First-principles data

According to HSE06 hybrid DFT, the C_O–Cl_O pair in monoclinic Ga2O3 (charge 0, spin 1/2, on the O site with 3 Ga at a mean 1.91 Å and the O site with 4 Ga at a mean 2.01 Å, about Cs symmetry, nucleus: Cl with 3 Ga at 2.21 to 2.49 Å, part of the defect, 2.92 Å from the atom with the most spin) (remark: this charge is never the stable one; the isotropic part lacks core polarization; in a test radical the isotropic part was over 25% off the all-electron value) has an isotropic part of the ³⁵Cl hyperfine interaction of 1.56 MHz and a ³⁵Cl dipolar hyperfine constant T (A∥ = a_iso + 2T) of 2.42 MHz.